Calculated properties

Q: What does HSE06 hybrid DFT give for Ni₂B (I4/mcm, #140) (+2% (001) biaxial strain, out-of-plane dimension fixed) (remark: without LO-TO splitting)?
A: The maximum zone-center phonon frequency (no LO-TO splitting) is 409 cm-1.

Q: What does r2SCAN+rVV10 give for Ti₆C (P3̄1m, #162) (remark: doubtful: it includes the strain energy of another functional's geometry)?
A: The enthalpy of formation is -0.27 eV per atom.

Q: What does PET-OMat-S (machine-learned potential) give for TlGa₄AlP₆ (P3m1, #156)?
A: The enthalpy of formation is -0.32 eV per atom.

Task: estimate the HSE06 hybrid DFT result for MgHgS2 (P-4m2) (-3% uniaxial strain along [100], other dimensions held).
Answer: computed Eg (direct) 1.980 eV

Task: estimate the r2SCANh result for ordered ZnSe₀.₅Te₀.₅ (I4̄2d, #122).
Answer: computed VBM–CBM gap 2.31 eV
As measured, ZnSe0.5Te0.5 (alloy, F-43m) has a band gap of 2.12 eV.

Task: estimate the DFT (PBEsol) result for Ca2AgIn (P4/mmm).
Answer: bulk modulus B0 40 GPa

Task: estimate the PET-OMat-S (machine-learned potential) result for ordered Fe₃Sn₀.₅Ge₀.₅ (P4/mmm, #123).
Answer: cell volume per atom 12.8 Å³/atom

Task: estimate the r2SCAN meta-GGA result for Hf₂W₃VC₆ (P3m1, #156).
Answer: enthalpy of formation -0.38 eV per atom

Q: What does optB88-vdW give for BaSrCuO₂Se (I4/mmm, #139)?
A: The N(E) within ~0.4 eV of EF is 0.361 states/eV per atom.

Q: What does DFT-LDA give for solid hydrogen peroxide (HO) (P41212) (at 8 GPa) (remark: without LO-TO splitting)?
A: The maximum zone-center phonon frequency (no LO-TO splitting) is 2615 cm-1.

Task: estimate the DFT (PBEsol) result for Ni2CuAl3 (Cmmm) (at 5 GPa).
Answer: cell volume per atom 11.7 Å³/atom

Task: estimate the GAM result for YGaAl₂N₄ (Pmm2, #25) (at the lattice parameters of ScGaAl₂N₄) (remark: without LO-TO splitting).
Answer: maximum zone-center phonon frequency (no LO-TO splitting) 710 cm-1